| formula | space group | system | functional | remark | result |
|---|---|---|---|---|---|
| gaseous In(allyl)2 | - | name: bis(allyl)indium | CCSD(T)//ωB97X-D3(BJ) | not checked against measurements | vertical IE 6.53 eV; adiabatic IP 5.99 eV; vertical electron affinity 1.47 eV; adiabatic electron affinity EA_ad 1.89 eV; anion vertical electron detachment energy (VEDE) 2.09 eV |
| the reaction CH3CH(CH3)NC(CH3)O* → CH3C(CH3)NC(CH3)O* + H* on Cu(111) | - | - | RPBE//rev-vdW-DF2 | not checked against measurements | energy change of the surface reaction, each species adsorbed on its own 1.12 eV |
| a-In–Ga–Zn–O with cation ratio In:Ga:Zn = 3:2:1 | - | O atom (neighbours Ga at 1.83 Å (which has 2 O), Ga at 1.87 Å (4 O), Ga at 1.90 Å (5 O); 2.84 Å from the defect) at an O vacancy holding one H (charge 0; as H on metal; the missing O was bonded to 2 In and 1 Ga; nearest metals Ga at 1.9 Å, In at 2.0 Å, In at 2.3 Å, Ga at 3.3 Å and Zn at 3.4 Å) | HSE06 on r²SCAN geometries | a learned potential made the glass; it may ionize in a larger cell; this form is never the stable one in HSE06 | s contribution to the local spin moment in the PAW sphere 0.007 electrons; p spin population ρ$_p$ inside the atom's PAW sphere 0.060 electrons |
| low quartz (silicon dioxide) | - | Pb atom occupying a Si lattice site (Pb$_\text{Si}$), with the pure elements as reservoirs | r²SCAN with HSE06 band edges | not converged with the cell's size; not checked against measurements | energy of defect formation with the Fermi level at the gap centre 7.96 eV; ground-state defect charge for E$_F$ − E$_V$ = E$_g$/2 0.00 e |
| GaAs(100)-(2×2), ending in As dimers with one H each | - | band of the As-H stretch of AsH bonded to As and two Ga (4 modes per cell), 1.3 nm² cell | DFT (PBEsol) | - | intensity-weighted average harmonic wavenumber 2109 cm⁻¹ |
| a-InGaZnO$_4$ (low density, 5.24 g/cc) | - | In atom (neighbours O at 2.10, 2.12, 2.20 and 2.33 Å; nearest metal Zn at 3.15 Å; 2.35 Å from the defect) with the most spin in its sphere at an O vacancy holding one H (charge 0; as H on metal; the missing O was bonded to 1 In, 1 Ga and 1 Zn; nearest metals Ga at 1.9 Å, Zn at 2.3 Å, In at 2.3 Å, Zn at 2.7 Å and In at 3.2 Å) | DFT (r2SCAN) | a learned potential made the glass; it may ionize in a larger cell; this form is never the stable one in HSE06 | s contribution to the local spin moment in the PAW sphere 0.213 electrons; p spin population ρ$_p$ inside the atom's PAW sphere 0.084 electrons; d component of the site-projected spin magnetisation (PAW sphere) -0.002 electrons |
| clean molybdenum (110) surface | - | reaction Mo(cht)(CO)3 → Mo(cht)(CO)2* + CO* (Mo(cht)(CO)3 = tricarbonyl(cycloheptatriene)molybdenum) at a full inhibitor layer of butanethiol (bound by BuSH → C4H9S* + ½ H2; 5.9 per nm²), less one molecule per cell,, 1.54 nm² cell, gas at 10 Pa | transition-state theory on rev-vdW-DF2//r²SCAN+rVV10 | not checked against measurements; a higher saddle may lie on the way; a spectator ligand has slipped on or left its metal; from a constrained structure, not a true saddle; other bonds change too; the inhibitors move aside, over an unknown barrier; the top may be a constrained point on the way into the layer; with estimated vibrations | log10 of the back-reaction rate constant in s⁻¹ at 250 °C -6.9 |
| NiSi(010)/N/NiSi(010) sandwich (MnP-type NiSi, 12.3 N atoms per nm²) | - | listed from the bottom up, close-packed rows parallel | PBEsol + Landauer transport | the same calculation in r2SCAN missed its lab check on sharp joins of pure metals; an idealized interface; a lower structure may exist | resistance-area product 4.69 fΩ m²; mean electron reflectance 72.7 %; ballistic Landauer conductance per unit area 0.1553 ×10¹⁵ S/m² |
| gas-phase reaction Zr(NEtMe)4 → ZrH(NEtMe)3 + MeN=CHMe | - | - | PBE0-D3(BJ) | not checked against measurements; the saddle lies below the separated products | ΔH^‡(298 K), single step 158.8 kJ mol⁻¹; molar entropy of activation for one step at 298 K and 1 bar -16 J/(mol K) |
| an isolated pair of neutral O and Mo atoms | - | lowest electronic state found, spin-unrestricted | scalar-relativistic Hartree-Fock | unlike r2SCAN's | N$_α$ − N$_β$ at R = 0.7 Å 2; N$_α$ − N$_β$ at R = 1.4 Å 4 |
| tetragonal BaTiO$_3$(001) thin film (space group P4mm) with platinum (001) top and bottom electrodes shorted together | - | 21 cation planes thick, ending in TiO2, fcc Pt strained to fit the film, abrupt single-domain model, at the interface that the polarization points away from | r²SCAN+rVV10 | not checked against measurements | d(outermost film cations–first electrode plane) 2.13 Å; buckling of the interfacial electrode plane 0.00 Å; areal Bader charge density of the nearer half of the electrode 0.38 e/nm²; mean QTAIM charge of the outermost O atoms in the film -1.14 e; maximum protrusion of film oxygen beyond the film's outermost cations 0.03 Å |
| NH adsorbed on Ru(0001), with a quarter layer of O in hcp hollows (2×2) | - | coverage 0.99 per nm², intact | r²SCAN+rVV10 | - | deformation energy of the surface 0.25 eV; adsorbate distortion energy 0.01 eV; interaction energy of the deformed adsorbate and surface -4.98 eV; E$_c$^nl contribution to E$_{ads}$ -0.17 eV; change in vibrational zero-point energy (ZPE) due to adsorption 0.19 eV; maximum adsorbate vibrational wavenumber (harmonic approximation) 3463 cm⁻¹ |
| rhodium monosilicide (RhSi) | Pnma, No. 62 | (001) facet, outer planes as cut: Si/Si/Rh/Rh at depths of 0.0/0.7/1.7/2.3 Å, axes: 5.6 × 3.1 × 6.4 Å | RPBE//rev-vdW-DF2 | not checked against measurements | work function 4.6 eV |
| breakdown of the cyclopentadienyl complex Al(N(CH$_3$)$_2$)2(Cp) into Al(N(CH$_3$)$_2$)(Cp) and N(CH$_3$)$_2$ (all adsorbed) on the aluminum/rhodium-terminated (110) face of RhAl | - | - | harmonic transition-state theory on r²SCAN+rVV10//rev-vdW-DF2 | the same calculation in rev-vdW-DF2 missed its lab check on barriers | log10(k$_f$/s⁻¹) at 200 °C 3.2; log10(k$_f$/s⁻¹) at 300 °C 5.3; log10(k$_f$/s⁻¹) at 400 °C 6.7; 300 °C reverse rate constant per site at unit coverages, log10(k/s⁻¹) 4.7; log₁₀ of the surface reaction probability per collision from the gas phase at 300 °C 0.0 |
| interstitial C atom at the TiN(111)/C54-TiSi$_2$(001) coincidence interface with Ti termination on the TiN side | - | one solute atom per 1.38 nm², matched at 7:19 surface cells, rotated by 4.2°, TiN strained by -3.1% and -3.6%, with a the shortest axis and c the longest | DFT (PBEsol) | the same calculation in r2SCAN missed its lab check; an idealized interface, with no sites tried inside the TiN; the host has moments that may be an artifact; the interface was relaxed in a higher electronic state; the conductor would break within itself first | ΔW$_{sep}$ per solute atom (Rice-Wang), solute on the TiSi$_2$ fracture surface, negative for embrittlement 0.15 eV |
| H loss from SiH$_2$F* to give SiHF* and H* on Si-terminated C49-TiSi$_2$(021) (a axis shortest, b axis longest) | - | - | RPBE//rev-vdW-DF2 | the surface itself rearranges | activation energy from the adsorbed reactant 0.53 eV |